Relaxed structures from a DFT study of the aqueous cleavage of the Si-N bond of Si(NHSiH3)(OH)2-NHSiH3 (a cluster model of silicon nitride) by H3PO4 with H3O⁺; 3 further explicit waters, its parts already together

They can include metastable forms and fragments. Learned potentials proposed many of the starting structures.

The reactants' complex (22 H, 2 N, 10 O, 1 P and 3 Si atoms, charge +1, singlet), relaxed in B3LYP-D4 in a continuum of water:
38
pbc="F F F"
O 1.209 -0.291 0.642
Si 1.638 0.744 -0.535
O 0.87 0.565 -1.946
N 3.3 0.772 -0.817
Si 4.154 0.688 -2.338
N 1.101 2.373 0.119
Si 1.66 2.903 1.781
O -3.435 1.296 1.73
P -2.2 0.873 0.816
O -1.241 -0.013 1.6
O -1.6 2.126 0.264
O -2.909 0.002 -0.316
O 0.208 -2.822 -0.167
O -3.92 -2.511 0.509
O -1.165 -1.185 -1.899
O -1.623 -2.514 1.657
H 0.301 -0.193 1.06
H 0.088 -0.048 -2.013
H 3.903 0.835 0.006
H 3.673 1.736 -3.271
H 3.976 -0.63 -2.997
H 5.588 0.899 -2.037
H 0.034 2.354 0.138
H 3.095 2.572 1.869
H 0.846 2.136 2.738
H 1.412 4.355 1.854
H -3.874 0.56 2.191
H -1.488 -1.486 1.712
H 1.343 3.1 -0.571
H -0.738 -1.929 -1.409
H 0.827 -2.113 0.113
H 0.742 -3.616 -0.323
H -3.842 -1.582 0.202
H -4.681 -2.526 1.111
H -1.498 -1.555 -2.731
H -2.267 -0.45 -0.948
H -0.938 -2.802 0.97
H -2.552 -2.624 1.236

The products' complex (22 H, 2 N, 10 O, 1 P and 3 Si atoms, charge +1, singlet), relaxed in B3LYP-D4 in a continuum of water:
38
pbc="F F F"
O -0.414 -0.303 2.064
Si -0.427 0.525 0.673
O 0.72 1.707 0.691
N -2.003 1.026 0.309
Si -2.758 1.144 -1.253
N -1.957 -3.063 -1.795
Si -2.205 -3.199 0.022
O 2.365 -1.375 -0.67
P 1.122 -1.034 -1.56
O 0.618 -2.258 -2.228
O 1.503 0.063 -2.601
O 0.025 -0.413 -0.621
O 2.009 -0.726 3.132
O 0.609 3.617 2.507
O 3.217 0.503 0.914
O 1.759 2.458 -1.733
H 0.652 2.431 1.381
H 2.486 1.155 0.837
H -2.602 1.24 1.108
H -3.242 -0.171 -1.751
H -1.782 1.669 -2.237
H -3.915 2.062 -1.139
H -0.982 -2.717 -2.025
H -2.563 -1.848 0.476
H -0.915 -3.675 0.552
H -3.296 -4.173 0.205
H 2.771 -0.635 -0.107
H 4.041 0.978 0.726
H 1.623 1.033 -2.277
H 0.467 -0.484 2.498
H -2.069 -3.965 -2.279
H 2.231 -1.669 3.182
H -0.178 4.181 2.428
H 0.564 3.257 3.408
H 2.612 -0.357 2.45
H -2.622 -2.412 -2.237
H 1.356 2.358 -0.838
H 1.18 3.072 -2.212

An intermediate (22 H, 2 N, 10 O, 1 P and 3 Si atoms, charge +1, singlet), relaxed in B3LYP-D4 in a continuum of water:
38
pbc="F F F"
O 0.743 1.637 -0.289
Si 1.239 0.092 -0.493
O 2.717 -0.276 -1.134
N 2.147 0.167 1.232
Si 3.326 -1.149 1.618
N 0.34 -0.154 -2.226
Si 0.129 -1.859 -2.814
O -2.143 -0.688 0.749
P -0.841 -1.293 1.218
O -0.276 -0.779 2.51
O -1.098 -2.866 1.265
O 0.258 -1.146 0.078
O -2.531 0.207 -1.811
O -2.508 1.776 1.32
O -1.699 2.611 -1.015
O -0.741 1.813 3.151
H -0.066 2.007 -0.711
H 2.845 -0.397 -2.085
H 1.403 0.159 1.948
H 4.635 -0.768 1.059
H 2.809 -2.405 1.046
H 3.396 -1.242 3.093
H -0.624 0.22 -2.152
H -1.042 -2.436 -2.136
H 1.371 -2.594 -2.506
H -0.086 -1.785 -4.276
H -1.951 3.439 -1.452
H 2.604 1.083 1.315
H -0.354 -3.387 1.614
H -1.795 1.926 2.054
H -3.277 -0.172 -2.297
H 0.056 2.319 2.926
H -2.426 0.772 1.101
H -2.502 -0.241 -0.932
H -2.139 1.869 -1.502
H -2.21 2.25 0.477
H -0.501 0.862 3.002
H 0.793 0.427 -2.944

An intermediate (22 H, 2 N, 10 O, 1 P and 3 Si atoms, charge +1, singlet), relaxed in B3LYP-D4 in a continuum of water:
38
pbc="F F F"
O 1.498 1.513 0.151
Si 1.133 -0.056 0.563
O 2.194 -1.259 0.147
N 2.305 0.219 2.159
Si 2.954 -1.263 2.967
N -0.247 -0.364 1.586
Si -1.62 -1.338 1.116
O -1.583 -0.243 -2.76
P -0.184 0.264 -2.253
O -0.089 1.764 -2.222
O 0.835 -0.337 -3.278
O 0.072 -0.368 -0.874
O -1.966 2.815 -0.813
O -3.696 1.045 -1.728
O 1.912 -2.534 -2.356
O -1.498 2.243 1.611
H -1.026 1.371 1.638
H 2.034 -1.734 -0.694
H 3.093 0.787 1.823
H 4.172 -1.68 2.251
H 3.282 -0.885 4.361
H 1.9 -2.294 2.959
H -0.083 -0.399 2.592
H -2.304 -1.71 2.382
H -2.581 -0.584 0.281
H -1.245 -2.586 0.409
H 2.757 -2.807 -2.749
H 1.829 0.83 2.833
H 1.257 -1.21 -2.994
H -1.176 2.477 -1.372
H 1.047 1.864 -0.64
H -2.73 2.225 -1.095
H -4.365 1.342 -2.367
H -4.176 0.525 -1.062
H 1.337 -3.316 -2.41
H -2.386 0.209 -2.371
H -1.759 2.597 0.184
H -0.893 2.878 2.026

An intermediate (22 H, 2 N, 10 O, 1 P and 3 Si atoms, charge +1, singlet), relaxed in B3LYP-D4 in a continuum of water:
38
pbc="F F F"
O 0.27 1.379 -1.158
Si 0.134 0.743 0.381
O -1.407 0.77 1.042
N 1.492 0.207 1.284
Si 2.197 -1.377 1.265
N 0.448 2.649 0.998
Si 1.768 3.509 0.104
O -0.222 -2.164 -2.368
P -1.009 -1.857 -1.04
O -1.339 -3.156 -0.372
O -2.35 -1.133 -1.411
O -0.128 -0.934 -0.183
O -1.456 -3.367 2.098
O -2.179 1.237 -2.449
O 1.414 -0.229 -3.073
O -2.146 -1.091 2.867
H 0.689 0.805 -1.84
H -1.738 1.588 1.438
H 1.982 0.868 1.883
H 1.328 -2.429 1.85
H 3.419 -1.287 2.108
H 2.607 -1.819 -0.09
H -0.418 3.185 0.856
H 2.821 2.539 -0.245
H 2.31 4.533 1.027
H 1.168 4.155 -1.077
H 0.404 -1.444 -2.683
H -1.388 -3.294 1.045
H -2.295 -0.227 -1.872
H 0.601 2.678 2.013
H -0.559 -3.54 2.437
H -1.748 -2.412 2.445
H -2.058 1.241 -3.411
H -1.305 1.491 -2.073
H 1.352 0.084 -3.99
H 2.351 -0.442 -2.931
H -3.111 -1.034 2.955
H -1.897 -0.427 2.171

An intermediate (22 H, 2 N, 10 O, 1 P and 3 Si atoms, charge +1, singlet), relaxed in B3LYP-D4 in a continuum of water:
38
pbc="F F F"
O 0.86 0.409 1.255
Si 0.069 -0.92 0.639
O -1.347 -1.41 1.386
N 0.708 -1.804 -0.687
Si 0.356 -1.593 -2.373
N 1.192 -1.986 1.921
Si 2.938 -1.507 2.044
O -1.774 1.974 -1.906
P -2.099 0.958 -0.78
O -2.506 1.703 0.53
O -3.33 0.177 -1.266
O -0.891 0.07 -0.538
O -0.364 2.918 1.317
O -3.493 -2.073 -0.175
O 0.318 3.334 -1.314
O 2.368 1.658 -0.863
H 0.412 1.283 1.287
H -1.303 -1.962 2.18
H 1.332 -2.585 -0.497
H 1.15 -2.628 -3.086
H 0.766 -0.264 -2.89
H -1.073 -1.8 -2.714
H 0.782 -1.878 2.858
H 3.681 -2.71 2.483
H 3.038 -0.438 3.052
H 3.398 -1.08 0.711
H 0.567 4.101 -1.852
H -1.752 2.243 0.947
H -3.447 -0.786 -0.853
H -0.288 3.568 2.033
H 1.103 -2.99 1.72
H -0.067 3.355 0.486
H -3.272 -2.793 -0.788
H -2.716 -1.991 0.434
H 1.12 2.743 -1.255
H -0.936 2.551 -1.738
H 2.52 1.021 -1.578
H 1.982 1.131 -0.133

An intermediate (22 H, 2 N, 10 O, 1 P and 3 Si atoms, charge +1, singlet), relaxed in B3LYP-D4 in a continuum of water:
38
pbc="F F F"
O 1.423 1.571 0.226
Si 1.045 -0.007 0.572
O 2.097 -1.198 0.115
N 2.176 0.194 2.191
Si 2.75 -1.339 2.966
N -0.363 -0.379 1.533
Si -1.458 -1.685 1.135
O -1.811 -0.023 -2.651
P -0.33 0.254 -2.308
O 0.006 1.76 -2.455
O 0.523 -0.473 -3.38
O -0.001 -0.253 -0.914
O -1.33 3.424 -1.165
O -3.602 0.965 -1.189
O 1.841 -2.458 -2.392
O -2.092 1.846 0.897
H -1.473 1.125 1.177
H 1.946 -1.653 -0.739
H 2.992 0.747 1.9
H 3.985 -1.758 2.28
H 3.028 -1.023 4.386
H 1.671 -2.339 2.87
H -0.267 -0.267 2.543
H -2.036 -2.154 2.419
H -2.564 -1.254 0.253
H -0.755 -2.818 0.484
H 2.698 -2.647 -2.808
H 1.7 0.795 2.875
H 1.051 -1.28 -3.049
H -0.752 4.154 -0.893
H 1.101 1.94 -0.61
H -0.588 2.472 -1.941
H -4.213 0.264 -0.912
H -3.148 1.265 -0.36
H 1.354 -3.299 -2.404
H -2.556 0.385 -2.033
H -1.572 2.943 -0.331
H -2.477 2.205 1.711

The reactants' complex (22 H, 2 N, 10 O, 1 P and 3 Si atoms, charge +1, singlet), relaxed in B3LYP-D4 in a continuum of water:
38
pbc="F F F"
O 1.571 1.406 0.404
Si 1.352 -0.019 1.124
O 1.589 -1.347 0.245
N 2.814 -0.052 2.274
Si 3.302 -1.701 2.941
N -0.017 -0.172 2.1
Si -1.19 -1.449 2.268
O -2.346 0.016 -3.384
P -1.058 -0.105 -2.496
O -0.212 1.218 -2.662
O -0.251 -1.188 -3.29
O -1.338 -0.42 -1.069
O -0.474 2.806 -0.576
O -4.218 1.397 -2.226
O 2.21 -1.447 -2.369
O -2.758 1.546 0.109
H -2.27 0.727 -0.167
H 1.845 -1.344 -0.712
H 3.627 0.367 1.796
H 4.081 -2.349 1.874
H 4.106 -1.422 4.145
H 2.044 -2.4 3.252
H -0.199 0.638 2.701
H -1.259 -1.885 3.686
H -2.544 -0.989 1.874
H -0.776 -2.587 1.422
H 2.788 -0.731 -2.682
H 2.629 0.592 3.059
H 0.694 -1.318 -2.976
H -0.312 1.883 -1.913
H 0.808 1.954 0.076
H -0.462 3.773 -0.648
H -5.045 0.901 -2.116
H -3.855 1.508 -1.313
H 2.666 -2.271 -2.605
H -3.11 0.537 -2.953
H -1.354 2.544 -0.202
H -3.08 1.383 1.008

An intermediate (22 H, 2 N, 10 O, 1 P and 3 Si atoms, charge +1, singlet), relaxed in B3LYP-D4 in a continuum of water:
38
pbc="F F F"
O 1.355 -0.979 -1.459
Si 0.018 -0.663 -0.579
O -1.534 -1.067 -1.013
N 0.298 -2.384 0.319
Si 2.001 -2.699 0.876
N -0.328 1.054 -1.431
Si -0.875 1.023 -3.16
O 1.179 2.237 1.831
P 0.042 1.29 1.861
O -0.145 0.669 3.288
O -1.296 1.984 1.422
O 0.225 0.055 0.917
O 2.896 0.904 -2.521
O 1.983 2.801 -0.752
O -3.159 0.233 1.116
O -2.038 -1.173 3.278
H 1.885 -0.272 -1.922
H -1.058 1.531 -0.884
H 0.024 -3.147 -0.315
H 1.895 -3.595 2.049
H 2.623 -1.42 1.252
H 2.701 -3.37 -0.234
H -1.697 -2.062 3.083
H -0.365 2.258 -3.793
H -0.306 -0.174 -3.805
H -2.349 1 -3.148
H -2.913 -0.369 1.854
H -0.354 -2.456 1.111
H -1.85 -1.976 -0.896
H 2.68 1.668 -1.938
H -0.851 -0.049 3.347
H 2.706 1.205 -3.423
H 1.853 3.744 -0.931
H 0.499 1.673 -1.324
H -2.86 -0.232 0.311
H 1.772 2.674 0.204
H -2.098 1.351 1.316
H -2.556 -1.27 4.093
